Simulation summary

Crystal	Space group	Case	Theory	Remark	Result
RuTi	#221	cell parameters taken from RuAl	PBEsol+SOC	-	density of states within about 0.2 eV of the Fermi energy 0.251 states/eV per atom; mean Fermi velocity ⟨vF⟩ 7.886 10⁵ m/s
Hf2Nb3N5	#166	-	PBEsol	doubtful	density of states within about 0.2 eV of the Fermi energy 0.437 states/eV per atom
WNbSe4	#187	-	PBE	-	density of states within about 0.2 eV of the Fermi energy 0.462 states/eV per atom
eta-AuSn4	#68	-	PBE	-	density of states within about 0.2 eV of the Fermi energy 0.418 states/eV per atom